Calculations on the surface step (CH3)2NNH2* → N(CH3)2* + NH2* on Ir (111) precovered by 1.9 (EtCp) per nm² (1.61 nm² cell) with optB88-vdW//rev-vdW-DF2 (remark: the same calculation in rev-vdW-DF2 missed its lab check on clean surfaces' barriers; any barrier to entering the layer is left out) yield an energy of the activated complex relative to the reactant in the gas phase of -1.12 eV.
With HSE06 on r2SCAN+rVV10 geometries, we obtain for an unsupported 8-cation-layer (011) slab cleaved from ferroelectric o-Hf0.5Zr0.5O2 (Pca21) (polar axis c, Hf and Zr in alternate planes, with 2 × (F⁻ added on the positive face and O replaced by F on the negative face) per 37 Å² cell) (remark: not checked against measurements; includes the effect of the field from its faces' net charge; it may have no barrier to the lower form; only metastable) a slab excess energy over the bulk crystal and isolated HF and H2O at 0 K, divided by the combined area of both faces of 0.678 J/m2 and a ΔE vs. bulk m-phase (P21/c) and free HF and H2O at 0 K of 264.8 meV per cation.
With r2SCAN ΔSCF on r2SCAN+rVV10 geometries, we obtain for a C atom (in C7H9O3Ru; bonded to 3 C and Ru) of the adsorbed product of the step O-Ru(EtCp)* + O3 → O-Ru(EtCpO3)* (earlier: Ru(EtCp)(dmpd) binds at O-H and loses dmpd as Hdmpd; dmpd = 2,4-dimethylpentadienyl) on hydroxylated α-cristobalite SiO2(101) (single silanols, 4.9 OH/nm²) (coverage 0.61 per nm²) (remark: its lab check passed, but had no case like this; the product may have lower forms) a C 1s core ionization energy (relative to the vacuum level of the surface with no adsorbate, calibrated using one experimental peak) of 290.18 eV.
With r2SCAN, we obtain for an In atom (bonded to 6 O; to 5 O without the defect; 3.88 Å from the defect) at an O vacancy holding one H (charge +1; as H on metal; the missing O was bonded to 3 In and 1 Zn; nearest metals In at 1.8 Å, In at 2.0 Å, Zn at 2.2 Å, In at 2.4 Å and In at 3.4 Å) in amorphous InZnO_x (In/Zn = 5/1) (remark: such values missed their lab check, which had only other elements; a learned potential made the glass; includes a lasting rearrangement of the glass) an indium-115 quadrupolar coupling C_Q of -255 MHz and an asymmetry parameter of the nuclear quadrupole interaction of 0.53.
Calculations on Ni substituting for Cu at the Σ5 (310)[001] symmetric tilt grain boundary in θ-CuAl2 (2.2 solute atoms per nm²) with r2SCAN + Landauer transport (remark: this method missed its lab check on pure metals' clean boundaries; may include another fault beside the boundary; may not be converged) yield a ΔRA relative to the clean boundary of 0.023 fΩ m², an AR of 0.526 fΩ m², a 1 − T̄ (T̄ = mean electron transmission probability) of 32.7 % and a Landauer conductance per unit cross-sectional area of 0.6222 ×10¹⁵ S/m².
With LAK with a full core hole on r2SCAN geometries, we obtain for a hydroxyl's O at interstitial H (charge +1) in reduced-density amorphous InGaZnO4 (ρ = 5.53 g cm⁻³) (remark: such values missed their lab check; a learned potential made the glass; some sites aren't minima in HSE06; some sites include a lasting rearrangement of the glass) an arithmetic mean of the oxygen K-edge onsets of 37 sites (defined at 0.25 Mb, 1 eV spectral broadening, energy axis calibrated with the measured ZnO peak) of 533.36 eV, a minimum O K-edge absorption onset over 37 sites (cross-section threshold 0.25 Mb, 1 eV broadening, calibrated to the measured ZnO peak) of 532.28 eV, an O K-edge XANES onset energy (maximum across 37 sites, 0.25 Mb cross-section criterion, 1 eV broadening, energy scale aligned with the measured ZnO peak) of 534.45 eV, a site-to-site variation in the oxygen K-edge onset (1σ, 37 sites) of 0.57 eV, an average O K-edge XAS onset for the 7 atoms with 1 Ga and 2 Zn nearest neighbors (σ_abs = 0.25 Mb, 1 eV broadening, calibrated against the measured peak of ZnO) of 533.96 eV and an onset energy E_onset of the O K absorption edge at 0.25 Mb (average of the 6 sites with a first coordination shell of 2 In, 1 eV broadening, calibrated against the measured ZnO peak) of 532.99 eV.
Calculations on an O atom (bonded to 1 In and 2 Zn; 2.92 Å from the defect) at interstitial H (charge -1; as a hydroxyl; nearest metals Zn at 2.5 Å, Zn at 2.6 Å, Zn at 2.6 Å, In at 2.7 Å and In at 2.8 Å) in amorphous InZnO_x (In/Zn = 2/1) with LAK on r2SCAN geometries (remark: such values missed their lab check; a learned potential made the glass; it may ionize in a larger cell; metals trap two of the electrons, and in HSE06 such forms are almost never as stable as charge +1) yield an oxygen-17 quadrupolar coupling C_Q of 5.49 MHz.
With r2SCAN+rVV10, we obtain for an isolated slab of 12 cation layers cut parallel to the (010) plane of β-Ga2O3 (space group C2/m) (indexed on a 12.2 × 3.0 × 5.8 Å cell, bare) (remark: not checked against measurements) an effective CN in cation plane 1, numbered from the surface inward and averaged over both faces of 4.3, an effective CN in cation plane 2, numbered from the surface inward and averaged over both faces of 4.5, an effective CN in cation plane 3, numbered from the surface inward and averaged over both faces of 4.8, an effective CN in cation plane 4, numbered from the surface inward and averaged over both faces of 4.9, an effective CN in cation plane 5, numbered from the surface inward and averaged over both faces of 4.9 and an effective CN in cation plane 6, numbered from the surface inward and averaged over both faces of 4.9.
With r2SCAN, we obtain for an ordered substitutional alloy with Ag occupying 1/16 of the Cu sites in Cu (space group Fm-3m) (neutral Cu15Ag cell of symmetry Im-3m, in tension along [110], other stresses relaxed) a strain perpendicular to both the pulling direction and [001] at 8.8% axial extension of 2.0 % and a strain perpendicular to both the pulling direction and [001] at 10% axial extension of 2.6 %.
With PBEsol, we obtain for the band of the bend of NH bonded to C and two W (mixed with the bend of CH bonded to two C and W; the higher in wavenumber of 2 such; 2 modes per cell) at the reacting site after the step aniline → NHPh* + H* (aniline dissociates at a bond to H) on bare W(110) (1.1 nm² cell) (remark: not checked against measurements; the product may have lower forms) an infrared intensity I⊥ (per cell, field perpendicular to the surface plane) of 3.2 km/mol.
Calculations on the reaction Ti(OiPr)4 → Ti(OiPr)3* + OiPr* (dissociative adsorption) on bare m-HfO2(-111) (1.31 nm² cell) with r2SCAN+rVV10 yield a zero-point vibrational energy (ZPVE) correction to the adsorption energy of the reactant before it reacts of 0.02 eV and a change in the product's energy relative to the separated reactants on including ZPE of 0.01 eV.
Calculations on the gas-phase proton-transfer reaction TaH2Br3 + H2 → TaH3Br2 + HBr with CCSD(T)//ωB97X-D3(BJ) (remark: the same calculation in ωB97M-V missed its lab check on activation energies; the saddle lies below the separated products; its basis overbinds saddles with such heavy atoms, so the barrier is probably too low) yield an enthalpy of activation at 298 K (singlet pathway, from separated reactants) of 130.9 kJ/mol.
With RPBE, we obtain for interfacial diffusion of Ar at the Ru(0001)/TiN(111) coincidence interface with Ti-terminated TiN (matched at 16:13 surface cells, rotated by 13.9°, TiN strained by 0.3% and 0.3%) (remark: the same calculation in r2SCAN missed its lab check; an idealized interface) a segregation energy from the Ru lattice interior, most stable bulk site as reference (negative = stable segregation) of -1.75 eV.
Calculations on Os migration by the vacancy mechanism in V2N (space group P-31m) (on V's site, paired with a vacancy of V) with PBEsol on r2SCAN geometries (remark: not checked against measurements) yield a solute–vacancy binding energy (positive = attractive) of 0.53 eV.
Calculations on Re3 adsorbed on single-layer 1T-SnS2 (lowest form found, including any reaction with the surface) with r2SCAN+rVV10 (remark: it reacts with the surface, and a lower structure may well be missing) yield a shortest Re-Re bond length in the cluster of 2.54 Å, a d_min to surface S of 2.30 Å, a net Bader charge of the cluster of 1.60 e, a net spin magnetisation of the cluster by Hirshfeld partitioning of 0.4 Bohr magnetons and a cluster–substrate binding energy excluding the relaxation of the detached cluster (positive = bound) of 13.98 eV.
Calculations on a Zr dopant on a Ga site in tetragonal ordered Ga0.5Al0.5Sb (space group P-4m2) (an ordered alloy) with r2SCAN+rVV10 yield a number of unpaired spins in charge state +1 of 0.0, a number of unpaired spins in charge state 0 of 1 and a m_loc(Zr), q = 0, PAW-sphere projection of 0.55 Bohr magnetons.
Calculations on one Pd adatom at the A step of Au(111), the step with a square microfacet with r2SCAN+rVV10 (remark: this method missed its lab check on barriers) yield an Ed on the upper terrace (hop mechanism) of 0.149 eV, a hop barrier for an adatom attached at the step's foot, moving along the step of 0.592 eV, a downhill hopping barrier across the step, from the upper edge of 0.587 eV, a ΔEES for the hopping mechanism, ETS(descent) − ETS(terrace) of 0.373 eV, an energy barrier for an adatom at the upper step edge to descend by exchange with a step-edge atom of 0.170 eV and an EES (exchange), descent saddle relative to terrace saddle of -0.044 eV.
With r2SCAN ΔSCF, we obtain for an O atom (neighbours Ga at 1.82 Å (which has 4 O), Ga at 1.84 Å (5 O), In at 2.14 Å (6 O)) in amorphous In-Ga oxide (In:Ga = 3:1) (defect-free, quenched sample 7) (remark: not checked against measurements; a learned potential made the glass) an O 1s core-level shift (CLS) from the mean O binding energy in the pristine film of 0.02 eV.
Calculations on P on N's site next to interstitial F in wurtzite GaN (space group P63mc) (net spin 0 μB at charge +3 and 1 μB at charge +2, in a metastable form at charge +2) with DD-r2SCAN (remark: it has rearranged away from the named sites; one charge is never the lowest (negative U)) yield a ΔQ (+3/+2) of 4.03 amu^½ Å and a maximum displacement of any atom between the q = +3 and q = +2 geometries of 0.27 Å.
With r2SCAN+rVV10, we obtain for an unsupported 6-cation-layer (010) slab cleaved from ferroelectric o-Hf0.5Zr0.5O2 (Pca21) (polar axis c, Hf and Zr in alternate planes, 2×1 cell, bare, doped with 1 Sr for Hf and 1 O vacancy per 53 Å² cell, dopants in the outermost cation layer) (remark: not checked against measurements; the k-mesh can miss a band edge) an ionization energy of the surface near the dopants of 6.57 eV, an ionization energy at the surface far from the dopants of 8.08 eV, a dopant-side electron affinity of 2.55 eV, a far-side electron affinity of 4.06 eV and a theoretical band gap (counting any surface states) of 4.0 eV.
With r2SCAN, we obtain for SnO2 (space group P42/mnm) with 1.04% of the O atoms replaced by S (5.7×10²⁰ cm⁻³) (periodic array of neutral dopants, at the undoped r2SCAN lattice, site symmetry m, no spin-orbit coupling) (remark: the same calculation in HSE06 missed its lab check; another form is close in energy, and other methods may prefer it; other states lie between the host-like edges) a theoretical doping-induced band gap change between the host-like band edges of 0.104 eV.
With ωB97X-D3(BJ), we obtain for the gas-phase ligand exchange Ir(CH2CHCHCH2)Cp + Al(CH3)3 → Ir(CH2CHCHCH2)(CH3) + Al(CH3)2Cp a S(TS) − ΣS(isolated starting reactants) at 298 K and 1 bar for step 1 of 2 on the singlet path of -196.3 J/(mol K) and a zero-point energy contribution to the transition-state enthalpy relative to the separated reactants (singlet pathway, step 1 of 2) of 5.4 kJ/mol.
With HISS, we obtain for the oxygen-vacancy–fluorine complex near the interface of HfO2-capped GaN(0001) (0.8 Å into the amorphous HfO2 from interface 1, the Ga face, (0001), of GaN against HfO2) (remark: one site in one model; includes a wider rearrangement of the stack; a lower structure may be missing; not checked against measurements) a binding energy relative to an isolated F atom (positive if bound) with the Fermi level at the valence band maximum of GaN of 4.26 eV and an Eb vs. free F atom (EF = Ev + Eg/2 in GaN, > 0 if bound) of 6.29 eV.
With TASK on r2SCAN+rVV10 geometries, we obtain for a shorted capacitor of wurtzite AlN (0001) between Al(111) electrodes (12 cation planes thick, fcc Al strained to fit the film, abrupt single-domain model) (remark: the same calculation in r2SCAN+rVV10 missed its lab check; an electrode reconstructed; includes any change in the interface's bonding) a change in electron Schottky barrier height on polarization reversal (P away from minus toward the electrode) of -0.17 eV.